Simulation summary

crystal & system & functional & remark & O 1s core-level binding energy (CLBE, from the surface's pre-adsorption vacuum level, aligned to one measured peak) [eV] & EB(O 1s) − EB(substrate O 1s) [eV] \\
\hline
SiO2(101) (α-cristobalite, 4.9 OCH3 nm⁻²) & surface O atom (bonded to H and Si; donating an H bond to N; 0.8 Å below the adsorbate-free surface's top heavy atom) beside reacted aniline (split into C7H9N (with CH3 from the slab, with no bond to the surface) and H (on O)), surface coverage 0.61 nm⁻² & PBEsol ΔSCF on r2SCAN+rVV10 geometries & its lab check passed, but had no case like this; other products may be lower & 536.30 & -0.56 \\
hydroxyl-covered monoclinic ZrO2(-111) with a bridging OH density of 4.5 × 10¹⁴ cm⁻² & surface O atom (bonded to 2 Zr; accepting an H bond from N; 0.4 Å below the adsorbate-free surface's top heavy atom) beside reacted Ta(NMe2)5 (turned into C10H31N5Ta (with H from the slab, on O)), surface coverage 0.75 nm⁻² & PBEsol ΔSCF on r2SCAN+rVV10 geometries & its lab check passed, but had no case like this; other products may be lower & 533.84 & -0.99 \\